DFT results

Calculations on ScGaS3 (scandium gallium sulfide) [P3m1] with DFT-LDA yield a computed minimum vertical band gap of 1.070 eV. With GGA-PBEsol, we obtain for the (100) face of AgIn intermetallic [C2/m] (12.2 Å thick) (remark: doubtful: it includes the strain energy of another functional's geometry) a surface formation energy of 0.7 J/m². Calculations on MgSnZn8O10 [P-4] with GGA-PBE (remark: doubtful: it includes the strain energy of another functional's geometry) yield a ΔE_mix vs. I-4 MgZn4O5 and I-4 SnZn4O5 of 0.960 meV per atom. With GGA-PBEsol, we obtain for the (100) face of FeCo2Ni2 intermetallic [C2/m] (3.5 Å thick) a surface formation energy of 2.9 J/m². With r2SCAN+rVV10, we obtain for a sheet of WTeSe [Pm] (3 layers) (remark: doubtful) a vacuum work function of 4.8 eV. Calculations on a neutral Y-on-Sc antisite in YScIn2N4 (yttrium scandium indium nitride) [R-3m] (32 atoms per supercell) with HSE06 hybrid DFT yield a computed maximum bandgap in the neighbourhood of the Fermi energy of 2.863 eV and a computed HOMO-LUMO gap of 2.863 eV. Calculations on a sheet of In3GaSe3S with GGA-PBEsol yield a mean nearest-neighbour (NN) spacing of 2.513 Å, a vertical distance between the top and bottom atoms of 5.382 Å, a lattice parameter along the a axis of 7.764 Å, a b lattice parameter of 13.47 Å, an average bond length from Se to its 3 closest atoms of 2.589 Å and an average bond length from S to its 3 closest atoms of 2.494 Å. With DFT-LDA, we obtain for Zr2SeTe3 [P3m1] a density of electronic states g(E) within roughly 0.4 eV on either side of the Fermi level of 0.494 states/eV per atom. With GGA-PBE, we obtain for the (010) surface of orthorhombic CsPbBr3 [Pnma] (9.1 Å film) a computed minimum vertical band gap of 3.256 eV. With DFT-LDA, we obtain for Ti3VO8 (titanium vanadium oxide) [C222] (remark: doubtful: it includes the strain energy of another functional's geometry) an E_form of -3.2 eV per atom. Calculations on the (001) face of NbWMo intermetallic [Cmcm] (11.4 Å thick) with GGA-PBE yield a mean nearest-neighbour (NN) spacing of 2.717 Å, a vertical distance between the film's topmost and bottommost nuclei of 9.108 Å and a shortest nearest-neighbor distance of 2.676 Å. With HSE06@PBE, we obtain for a sheet of BiSb3Se3Te3 [Cm] (1-layer) (remark: doubtful) a CBM depth below vacuum of 4.5 eV. Calculations on the (100) face of HfTiO4 (hafnium titanium oxide) [Pmn21] (7.8 Å thick) with TPSS yield a CBM depth below vacuum of 3.3 eV. Calculations on Cu substituting for Ni (next to 4 Co, 4 Ni and 4 Pt) in Ni4Co3Pt [P4/mmm] (6.25% Cu) with GGA-PBEsol yield a density of electronic states g(E) within roughly 0.4 eV on either side of the Fermi level of 1.229 states/eV per atom, a spin polarization near EF of -63.31 %, a net magnetic moment of the simulation cell (spin only) of 30.64 μB and a largest atomic spin magnetic moment of 1.728 μB. With GGA-PBE, we obtain for ZrS (zirconium sulfide) [P4/nmm] a lattice parameter along the a axis of 3.607 Å, a cell parameter along the c axis of 5.542 Å, a ρ_calc of 5.678 g/cc, a mean nearest-neighbour (NN) spacing of 2.622 Å and a shortest nearest-neighbor distance of 2.622 Å. Experiment gives it a = 3.55, c = 6.31 Å (tetragonal). Calculations on a sheet of W2S3Se [P2/m] (4-layer-thick film) with PET-OMat-S+D3(BJ) (machine-learned potential) yield an energy of cleavage of 0.6 J/m². With r2SCAN meta-GGA, we obtain for a sheet of SnGeS2Se2 [Pm] (1 layer) (remark: doubtful: it includes the strain energy of another functional's geometry) an E_form of -0.3 eV per atom. With r2SCAN meta-GGA, we obtain for a pyrite-type PtSb2(001) slab (9.7 Å thick) a vacuum work function of 4.7 eV. With GGA-PBE, we obtain for Hf4C3N [R-3m] a lattice parameter along the a axis of 3.272 Å and a cell parameter along the c axis of 31.99 Å. With GGA-PBEsol, we obtain for 3C-SiC [F-43m] a highest Gamma-point phonon wavenumber of the calculated cell of 812.6 cm⁻¹ and a mixing energy relative to C and Si in the Fd-3m structure of -271.8 meV per atom. Calculations on PtSn4-type IrSn4 with RPBE (remark: doubtful) yield a density of electronic states g(E) within roughly 0.2 eV on either side of the Fermi level of 0.429 states/eV per atom. With PBE+D3(BJ), we obtain for Ga12TeS5Se6 [P31m] a ρ_calc of 4.642 g/cc, a mean nearest-neighbour (NN) spacing of 2.429 Å, a lattice parameter along the a axis of 6.462 Å, a cell parameter along the c axis of 15.81 Å, an average bond length from Te to its 3 closest atoms of 2.643 Å and an average bond length from S to its 3 closest atoms of 2.380 Å. With MACE-MPA-0 (machine-learned potential), we obtain for Ni3Ga2Sb2 [C2/m] (remark: without LO-TO splitting) an ω_max(Γ) of 214 cm⁻¹. Calculations on the (101) face of CuO (copper oxide) [P42/mmc] (10.1 Å thick) with vdW-DF2 yield a density of electronic states g(E) within roughly 0.2 eV on either side of the Fermi level of 0.582 states/eV per atom. With PET-OMat-S (machine-learned potential), we obtain for ScCrFeCoO6 [R3] an average volume per atom of 10 Å^3/atom. With rev-vdW-DF2, we obtain for a sheet of CdFeCl4 (cadmium iron chloride) [C2/m] (1-layer) a magnetization M of 0.7 μ_B/atom. With r2SCAN meta-GGA, we obtain for Cd2HgSSe2 [Imm2] a me* of 0.06 m_0. Calculations on an InBP2(11-20) slab [P3m1] (3.7 Å thick) with SevenNet-0 (machine-learned potential) yield a surface formation energy of 0.1 J/m². With DFT-LDA, we obtain for TaVW2O11 (tantalum vanadium tungsten oxide) [R3m] an E_form of -2.6 eV per atom. Calculations on α-quartz GeO2 with r2SCAN meta-GGA yield a computed VBM–CBM gap of 3.7 eV. In the lab, it shows a band gap of 6.6 eV (hexagonal, quartz type). Calculations on a sheet of PbHgTe2 (lead mercury telluride) [P3m1] (2-layer-thick film) with r2SCAN+D3(BJ) yield a mean nearest-neighbour (NN) spacing of 2.890 Å, a vertical distance between the top and bottom atoms of 13.96 Å and an average layer spacing d_avg of 8.238 Å. Calculations on the (10-11) face of Au4Al intermetallic [R-3m] (10.3 Å thick) with GGA-PBEsol yield a vacuum work function of 4.9 eV.